Computed values

Formula, Space group, System, Method, Remark, Result
rhombohedral CsAg2RhCl6, R-3, -, PBEsol, -, elastic constant C33 19.62 GPa; elastic constant C44 4.10 GPa; Poisson's ratio (Hill average) 0.352; longitudinal speed of sound in a polycrystal 2.645 km/s; transverse speed of sound in a polycrystal 1.264 km/s; elastic Debye temperature 137.3 K
WC-type niobium mononitride, -, -3% uniaxial strain along [11-20], r2SCAN, -, lowest optical phonon at the zone centre (negative if imaginary) 526.5 cm⁻¹
InTaF6, R-3, -, LDA, -, theoretical smallest direct gap 3.239 eV
trigonal GeSiC, P3m1, -, PBEsol, -, volume 14 Å³ per atom
tetragonal ScZr2Al, I-4m2, -, r2SCAN, without LO-TO splitting, highest zone-center phonon frequency 258 cm⁻¹
orthorhombic KSrI3, Cmcm, at 4 GPa, r2SCAN, -, longest distance from Sr to its first shell of neighbours 3.181 Å; change in volume -15.81 %
chalcopyrite zinc silicon nitride, -, -, SOGGA, -, hole mass (harmonic mean over directions) 1.161 m_e; shear modulus (Hill average) 118.4 GPa; Young's modulus (Hill average) 299.9 GPa; elastic constant C11 315.2 GPa; elastic constant C12 153.1 GPa
tetragonal LaCoIn5, P4/mmm, -, AM05, -, volume 23 Å³ per atom
orthorhombic Ga2Al3P4As, Imm2, -, LDA, -, hole mass (harmonic mean over directions) 0.268 m_e
monoclinic InB3P2As2, Cm, -, r2SCAN, -, transverse speed of sound in a polycrystal 4.266 km/s; elastic Debye temperature 559.3 K
tetragonal Sr3Sc2O7, I4/mmm, -, MACE-MPA-0 (machine-learned potential), -, volume 15 Å³ per atom
rhombohedral In2Ga3N4Sb, R3m, -, r2SCAN+SOC, -, volume 17 Å³ per atom